DFT results

* TlSbF8 [Cmmm]: r2SCAN meta-GGA energy separation between the highest and second-highest valence bands at the VBM k-point 0.33 eV, minimum energy separation to the next conduction band for states near the CBM 3.01 eV, smallest energy separation to the next band among states near the valence band maximum 0.14 eV